Within Meep, on r2SCAN, Ir2GeTe in #26 is found to have a dense L/S contrast of the mask of 93.8 % and a two-pitch best-focus delta of the mask of 5.9 nm.

CaAl2Si2 in #164 was studied in Meep, on r2SCAN, where its dense L/S contrast of the mask equals 92.4 % and its two-pitch best-focus delta of the mask equals 16.6 nm.

Ta4WAs5 in #80 was studied in Meep, on r2SCAN, where its dense L/S contrast of the mask equals 95.0 % and its two-pitch best-focus delta of the mask equals 5.6 nm.

MgIrBi in #216 was studied in Meep, on r2SCAN+rVV10, where its dense L/S contrast of the mask equals 97.3 % and its two-pitch best-focus delta of the mask equals 5.1 nm.

NiMoN2 in #194 was studied in Meep, on r2SCAN, where its dense L/S contrast of the mask equals 96.6 % and its two-pitch best-focus delta of the mask equals 5.6 nm.

Y2Ir3Ge5 in #128 was studied in Meep, on r2SCAN, where its dense L/S contrast of the mask equals 94.5 % and its two-pitch best-focus delta of the mask equals 6.0 nm.

ReOsB4 in #38 was studied in Meep, on r2SCAN, where its dense L/S contrast of the mask equals 96.5 % and its two-pitch best-focus delta of the mask equals 5.5 nm.

TaCo4Ga3 in #139 was studied in Meep, on r2SCAN, where its dense L/S contrast of the mask equals 95.5 % and its two-pitch best-focus delta of the mask equals 5.4 nm.

Within Meep, on r2SCAN, YIrGe in Pnma is found to have a dense L/S contrast of the mask of 96.7 % and a two-pitch best-focus delta of the mask of 5.9 nm.

Hf2TiPt3Zn3 in #63 was studied in Meep, on r2SCAN, where its dense L/S contrast of the mask equals 93.7 %.

Within Meep, on r2SCAN, Sr2LaCu3O7 in #47 is found to have a dense L/S contrast of the mask of 99.9 % and a two-pitch best-focus delta of the mask of 16.5 nm.

Within Meep, on r2SCAN, Y3Ir5Cu in P-3m1 is found to have a dense L/S contrast of the mask of 94.8 % and a two-pitch best-focus delta of the mask of 7.2 nm.

Within Meep, on r2SCAN, BaIr4Be4 in P42/n is found to have a dense L/S contrast of the mask of 96.8 % and a two-pitch best-focus delta of the mask of 7.0 nm.

MnRhSn in P63/mmc was studied in Meep, on r2SCAN, where its dense L/S contrast of the mask equals 96.6 % and its two-pitch best-focus delta of the mask equals 5.8 nm.

La12Ni5Bi in #71 was studied in Meep, on r2SCAN, where its dense L/S contrast of the mask equals 94.1 % and its two-pitch best-focus delta of the mask equals 17.5 nm.

Within Meep, on r2SCAN+rVV10, SnWS2 in #194 is found to have a dense L/S contrast of the mask of 94.4 % and a two-pitch best-focus delta of the mask of 6.8 nm.